Computed values

crystal, symmetry, case, method, result
In36RuTe18Se17, P3m1, -, r2SCAN+rVV10, ΔH_f -0.5 eV per atom
YGe3, No. 63, (131) surface, r²SCAN, work function 3.9 eV
TaMoC, No. 12, interstitial O, r²SCAN, O–host binding energy for a single guest atom 1.96 eV; relaxation volume Ω_rel of an interstitial oxygen atom 8.7 Å3; ΔM_tot of the cell on adding one O atom 0.00 Bohr magnetons
BaV2O6, C222, -, r²SCAN, magnetic moment 0.0 μB/atom